Formula; Theory; Remark; Result
R-3m NaHoS2(0001) on P-421m BaS3(101); r2SCAN+rVV10 with HSE06 band edges; 4f levels left out; "barrier height for holes going from NaHoS2 to BaS3 -0.64 eV; barrier height for electrons going from BaS3 to NaHoS2 0.02 eV"
F-43m AlP(100) on I-42d ZnSiAs2(100), fit 3; r2SCAN+rVV10 with HSE06 band edges; not checked against measurements; "barrier height for holes going from AlP to ZnSiAs2 -1.03 eV; barrier height for electrons going from ZnSiAs2 to AlP -0.46 eV"
AgI (100) [F-43m]/AgInTe2 (001) [I-42d], lattice match 2; r2SCAN+rVV10 with dielectric-dependent hybrid r2SCAN band edges; not checked against measurements; "barrier height for holes going from AgI to AgInTe2 -0.74 eV; barrier height for electrons going from AgInTe2 to AgI 1.30 eV"
Fm-3m SrS(100) on P-4m2 InGaAs2(100) [zincblende (110)]; r2SCAN+rVV10 with HSE06 band edges; -; "barrier height for holes going from SrS to InGaAs2 -1.11 eV; barrier height for electrons going from InGaAs2 to SrS 1.74 eV"
MnO2 (110) [P42/mnm]/InGaSb2 (100) [P-4m2] [zincblende (110)]; r2SCAN+rVV10 with HSE06 band edges; -; "barrier height for holes going from MnO2 to InGaSb2 -1.64 eV; barrier height for electrons going from InGaSb2 to MnO2 0.02 eV"
CaIn2P2 (0001) [P63/mmc]/Rb2Te (111) [Fm-3m]; r2SCAN+rVV10 with HSE06 band edges; -; "barrier height for holes going from CaIn2P2 to Rb2Te 2.52 eV; barrier height for electrons going from Rb2Te to CaIn2P2 1.15 eV"
I-42m Cu2HgSiTe4(110) on Fddd Ag2SeO4(011); r2SCAN+rVV10 with HSE06 band edges; -; "barrier height for holes going from Cu2HgSiTe4 to Ag2SeO4 1.40 eV; barrier height for electrons going from Ag2SeO4 to Cu2HgSiTe4 0.06 eV"
Pm-3m BaZrO3(100) on Fm-3m SrTe(100); r2SCAN+rVV10 with HSE06 band edges; -; "barrier height for holes going from BaZrO3 to SrTe -2.85 eV; barrier height for electrons going from SrTe to BaZrO3 -0.37 eV"
MgB7 (001) [Imma]/SnSb2Te4 (0001) [R-3m]; r2SCAN+rVV10 with HSE06 band edges; -; "barrier height for holes going from MgB7 to SnSb2Te4 -0.51 eV; barrier height for electrons going from SnSb2Te4 to MgB7 1.42 eV"
Cs2TeBr6 (100) [Fm-3m]/PtS (101) [P42/mmc]; r2SCAN+rVV10 with HSE06 band edges; -; "barrier height for holes going from Cs2TeBr6 to PtS -1.47 eV; barrier height for electrons going from PtS to Cs2TeBr6 -0.60 eV"
Zr3GeO8 (001) [I-42m]/Ca2Ta2O7 (100) [Fd-3m]; r2SCAN+rVV10 with HSE06 band edges; -; "barrier height for holes going from Zr3GeO8 to Ca2Ta2O7 -3.16 eV; barrier height for electrons going from Ca2Ta2O7 to Zr3GeO8 -1.15 eV"
SrMoO4 (001) [I41/a]/La4Ti3O12 (10-14) [R-3]; r2SCAN+rVV10 with HSE06 band edges; -; "barrier height for holes going from SrMoO4 to La4Ti3O12 -1.48 eV; barrier height for electrons going from La4Ti3O12 to SrMoO4 -0.79 eV"
AlN (11-20) [P63mc]/Cs2ZrCl6 (100) [Fm-3m]; r2SCAN+rVV10 with HSE06 band edges; -; "barrier height for holes going from AlN to Cs2ZrCl6 1.32 eV; barrier height for electrons going from Cs2ZrCl6 to AlN 2.04 eV"
SiO2 (001) [P41212]/NaHoS2 (10-14) [R-3m]; r2SCAN+rVV10 with HSE06 band edges; 4f levels left out; "barrier height for holes going from SiO2 to NaHoS2 -2.70 eV; barrier height for electrons going from NaHoS2 to SiO2 1.75 eV"
AlF3 (0001) [R-3c]/In6WO12 (0001) [R-3]; r2SCAN+rVV10 with HSE06 band edges; -; "barrier height for holes going from AlF3 to In6WO12 -3.01 eV; barrier height for electrons going from In6WO12 to AlF3 4.02 eV"
F-43m ZnS(110) on F-43m CuCl(110); r2SCAN+rVV10; not checked against measurements; "barrier height for holes going from ZnS to CuCl -1.52 eV; barrier height for electrons going from CuCl to ZnS 0.30 eV"